Crystal, Symmetry, System, Method, Remark, Result
Li2ZrMoO6 (11-20), "R-3, #148", slab thickness = 7.6 Å, vdW-DF2, -, ionization potential 6.94 eV
ordered InP0.5As0.5 (110), "I-42d, #122", slab thickness = 8.5 Å, HSE06@PBE, -, calculated band gap 1.65 eV
Cd2AsBr (11-20), "P3m1, #156", slab thickness = 8.3 Å, DFT-PBE, -, electron affinity 4.49 eV
TiSi2O6, "C2, #5", -, DFT-PBEsol, -, density 2.503 g/cm³; mean distance to the nearest neighbour 1.647 Å; lattice constant a 9.405 Å; lattice constant b 4.964 Å; lattice constant c 5.687 Å; β of the conventional cell 91.40 °
ZrGeO4 (010), "Cmmm, #65", slab thickness = 6.7 Å, DFT-PBE, -, ionization potential 7.60 eV
In2SbP, P-4m2, -, DFT-PBE, -, energy of mixing from InSb and InP in the F-43m structure 51.02 meV/atom
BiSbSe2Te, R3m, "sheet, 1 layer", r2SCAN+D3(BJ), -, mean distance to the nearest neighbour 2.896 Å; height between the outermost atoms 7.216 Å; lattice constant a 4.155 Å
CoRu (11-20), "R-3m, #166", slab thickness = 6.4 Å, DFT-PBEsol, doubtful, net moment 0.72 μB per atom